Computed values

Co$_2$SiN$_3$ in #36 was studied in r2SCAN, where its V/N equals 10.2 Å^3/atom.

a tetragonal TcTlO$_4$(1 0 1) slab was studied in r2SCAN+rVV10, where its semilocal ionization energy equals 6.19 eV and its electron affinity E$_{ea}$ calculated with a semilocal XC functional equals 3.99 eV.

Within RPBE, the (01-14) surface of La5Au2Bi3Sb2 in P-3m1 (remark: on (01−14), next to Au and La) is found to have a dissociative adsorption barrier of gas-phase H$_2$ (RPBE) of 0.18 eV, a RPBE energy of the H$_2$ dissociation transition state relative to the gas-phase molecule and clean surface of 0.18 eV and a final-state energy E$_{FS}$ for H$_2$ dissociation (adjacent fragments, RPBE) of -0.09 eV.

Li2MgGeTe4 in I-42m was studied in r2SCAN+rVV10, where its V/N equals 30.4 Å^3/atom.

InPdAc in #189 was studied in PBEsol, where its crystal density equals 9.96 g/cc and its D(E$_F$) equals 0.77 per eV per atom.

Within r2SCAN+rVV10, Ag in an interstitial position (Ag$_{\mathrm{i}}$) in Mg$_{30}$SiTe$_{32}$ in #8 is found to have an Ag binding energy (one added atom) of 0.16 eV, an effective volume of one added silver atom of 25.6 Å³ and a change in total magnetic moment of the cell on adding one Ag atom of 1 Bohr magnetons.

Ta$_3$YN$_6$ in #11 was studied in r2SCAN, where its ΔH$_f$ equals -1.38 eV atom⁻¹.

Within HSE06, AuSr$_{16}$Tl$_{15}$Br$_{32}$Cl$_{16}$ in #8 is found to have a theoretical band-gap energy of 4.29 eV.

Within r2SCAN, Ag$_8$Mo$_3$O$_{16}$As in #115 is found to have a ΔH$_f$ of -1.17 eV atom⁻¹.

Within r2SCAN, Ga5V4O16(PO4)·H2O in P1 is found to have a ΔH$_f$ of -2.17 eV atom⁻¹.

a GaTi$_2$Ge$_3$(0 0 1) slab in #51 was studied in r2SCAN, where its surface energy per unit area equals 1.21 J m⁻².

Sn$_5$In$_2$Zn$_5$N$_{12}$ in #7 was studied in r2SCAN+rVV10, where its crystal density equals 6.66 g/cc, its formation energy ΔE$_{cp}$ relative to the most competing phases equals 5 meV per atom and its cohesion energy equals 3.84 eV atom⁻¹.

Within r2SCAN, Sc4ZrC4 in I4/m is found to have a ΔH$_f$ of -0.54 eV atom⁻¹.

a Gd$_3$NTe$_3$(1 0 0) slab in #62 was studied in r2SCAN, where its surface energy per unit area equals 0.20 J m⁻².

MgC$_2$ in #136 was studied in r2SCAN+rVV10, where its electron effective mass m* equals 0.43 m_e.

Nb$_3$AgO$_8$ in #15 was studied in HSE06, where its theoretical direct gap E$_g$^dir equals 3.22 eV and its theoretical band gap including spin-orbit coupling equals 2.96 eV.

Within r2SCAN, Ni$_2$ZrHf in #26 is found to have a magnetization M of 0.00 μB/atom.

Mo$_3$Sb$_2$O$_{12}$ in #60 was studied in r2SCAN, where its V/N equals 17.8 Å^3/atom.

Be$_3$Pd$_2$Rh$_3$ in #123 was studied in LDA, where its shear modulus equals 109 GPa and its Young's modulus of elasticity equals 284 GPa.

Within r2SCAN, La$_3$O$_7$N in #2 is found to have a ΔH$_f$ of -2.67 eV atom⁻¹.

Within r2SCAN, WMg$_3$O$_6$ in #205 is found to have a magnetization M of 0.00 μB/atom.

Within PBEsol, AlAu$_6$Se$_2$ in #11 is found to have a V/N of 19.9 Å^3/atom.

Within r2SCAN, Sm$_2$Pr$_3$Ge$_3$ in #83 is found to have a ΔH$_f$ of -0.80 eV atom⁻¹.

Within learned potential, on a structure that it relaxed and DFT didn't, a HgRh$_2$Mg$_2$(0 1 0) slab in #63 (slab: large) is found to have a MLIP adsorption energy of CO at the MLIP-relaxed geometry, without DFT relaxation of -0.49 eV.